Within r²SCAN with HSE06 band edges, Ho substituting for La (Ho_La) in LaGaOS2 (Pbcm, #57) (defect formation energy minimized over growth conditions) is found to have a formation energy with Fermi level at valence band top (charge 0) of 1.11 eV.